First-principles data

HSE gives Sn7Nb12O44 [P-1] a calculated band gap of 4.23 eV.

r²SCAN gives SrSi [P212121] a calculated band gap of 0.56 eV.

HSE predicts that tetragonal LiHg$_{22}$Cd$_{8}$CmS$_{32}$ [P$\bar{4}$2m] has a calculated band gap of 1.07 eV.

r²SCAN gives cubic Bi$_{12}$ZnO$_{20}$ [I23] a calculated band gap of 0.00 eV. In the lab, Bi12ZnO20 (I23) shows a band gap of 2.69 eV.

HSE predicts that RbNbO3 [P2/c] has a calculated band gap of 5.11 eV.

G0W0 with spin-orbit coupling predicts that trigonal Cd$_{3}$Sb$_{2}$I$_{6}$ [P$\bar{3}$m1] has a calculated band gap of 1.65 eV.

r²SCAN predicts that triclinic Zn$_{10}$GaTi$_{12}$N$_{24}$ [P1] has a calculated band gap of 0.32 eV.

r2SCAN+rVV10 predicts that monoclinic CrNb$_{2}$Mo$_{2}$O$_{14}$ [Cm] has a calculated band gap of 1.85 eV.

r2SCAN+rVV10 predicts that triclinic Ag$_{2}$ZnBe$_{3}$Al$_{2}$Te$_{8}$ [P1] has a calculated band gap of 2.11 eV.

DD-r2SCANH gives rhombohedral tricalcium silicate a calculated band gap of 6.43 eV.

HSE predicts that hexagonal CoWN$_{2}$ [P6$_{3}$/mmc] has a calculated band gap of 0.62 eV.

HSE predicts that Cu2ZnGeTe4 [I-4] has a calculated band gap of 0.55 eV.